Calculated properties

rutile TiO2 (P42/mnm) was studied in GFN1-xTB (tight binding), where its lowest zone-center optical phonon frequency (negative if imaginary) equals -174.7 cm^-1.

Within r2SCAN, V2W (C2/m) is found to have a lowest zone-center optical phonon frequency (negative if imaginary) of 146.8 cm^-1.

SiO2 (P6322) ([11-20]–[1-100] shear strain: +3.38%) was studied in PBEsol, where its lowest zone-center optical phonon frequency (negative if imaginary) equals 14.81 cm^-1 and its orientationally averaged refractive index in the long-wavelength limit equals 1.478. Measurements on unstrained SiO2 (amorphous, fused silica glass) find a refractive index of 1.458 (at 589 nm).

1T-SnSe2 was studied in vdW-DF, where its lowest zone-center optical phonon frequency (negative if imaginary) equals 110.7 cm^-1.

Within HSE06, Hf4RhIn (P4/mmm) is found to have a lowest zone-center optical phonon frequency (negative if imaginary) of 52.14 cm^-1.

Within PET-OMat-S (machine-learned potential), Zr8Co2NiPd (P422) is found to have a lowest zone-center optical phonon frequency (negative if imaginary) of 79.50 cm^-1.

Li2HfZn3 (P4/mmm) was studied in PET-OMAD-S (machine-learned potential), where its lowest zone-center optical phonon frequency (negative if imaginary) equals 85.67 cm^-1.

Within BEEF-vdW, MgSnO3 (P21/m) (-0.8% axial strain in the [010] direction) is found to have a lowest zone-center optical phonon frequency (negative if imaginary) of 88.49 cm^-1.

SrBi2ZrO6 (R3) was studied in SevenNet-0 (machine-learned potential), where its lowest zone-center optical phonon frequency (negative if imaginary) equals 67.04 cm^-1.

Na2Bi2O2SSe (P4mm) was studied in r2SCAN+D3(BJ), where its lowest zone-center optical phonon frequency (negative if imaginary) equals -28.22 cm^-1.

Within r2SCAN+D3(BJ), Ba2SrCaO4 (P2/m) ([100]–[010] shear strain: +5.4%) is found to have a lowest zone-center optical phonon frequency (negative if imaginary) of 48.73 cm^-1, a direction-averaged optical dielectric constant of 3.800 and an orientationally averaged refractive index in the long-wavelength limit of 1.949.

Within HSE06, NbV2In3 (C2/m) is found to have a lowest zone-center optical phonon frequency (negative if imaginary) of 109.5 cm^-1.

Nb5Ti (C2/m) was studied in r2SCAN, where its lowest zone-center optical phonon frequency (negative if imaginary) equals 103.4 cm^-1.

Within PBEsol, AlB4N5 (I-4) (+3% biaxial strain in the (001) plane) is found to have a lowest zone-center optical phonon frequency (negative if imaginary) of 435.9 cm^-1, a lattice thermal conductivity at 300 K, averaged over x, y and z of 126.6 W/m·K, a κph(300 K) perpendicular to the c axis of 124.4 W/m·K, a phonon thermal conductivity along the c-axis at 300 K of 131.0 W/m·K and an isotopically pure lattice thermal conductivity κ_pure at 300 K, averaged over x, y and z of 136.4 W/m·K.

Within PBEsol, LaPdCuZn (R3m) is found to have a lowest zone-center optical phonon frequency (negative if imaginary) of 86.83 cm^-1.

Within r2SCAN+D3(BJ), HHgCl3 (P-1) (at 1.5 GPa) is found to have a lowest zone-center optical phonon frequency (negative if imaginary) of 21.34 cm^-1.

Within HSE06, YNiAuZn (R3m) (+0.75% biaxial strain in the (0001) plane) is found to have a lowest zone-center optical phonon frequency (negative if imaginary) of 87.32 cm^-1.

Within r2SCAN, Ca2AuO2Br (R-3m) (under biaxial strain of -4.5% in the (0001) plane) is found to have a lowest zone-center optical phonon frequency (negative if imaginary) of 73.50 cm^-1, a direction-averaged optical dielectric constant of 4.239, an orientationally averaged refractive index in the long-wavelength limit of 2.059 and a birefringence (ne − no) of -0.078.

Within LDA, SrAuBi (P63/mmc) is found to have a lowest zone-center optical phonon frequency (negative if imaginary) of -40.37 cm^-1.

Within HSE06, Cu3Sn (Pm-3m) is found to have a lowest zone-center optical phonon frequency (negative if imaginary) of 109.8 cm^-1.

Within PET-OMAD-S (machine-learned potential), Na2CdGeTe2Se2 (C2) (lattice parameters set to Ag2CdGeTe2Se2 values) is found to have a lowest zone-center optical phonon frequency (negative if imaginary) of 29.46 cm^-1.

VRh3 (Pm-3m) (-0.75% uniaxial strain along [111]) was studied in MACE-MPA-0 (machine-learned potential), where its lowest zone-center optical phonon frequency (negative if imaginary) equals 127.0 cm^-1.

Within HSE06, Cs2TiSe3 (Cmcm) (under biaxial strain of -2% in the (010) plane) is found to have a lowest zone-center optical phonon frequency (negative if imaginary) of 21.60 cm^-1.

Within r2SCAN, CsAgPo (P4/nmm) is found to have a lowest zone-center optical phonon frequency (negative if imaginary) of 16.46 cm^-1.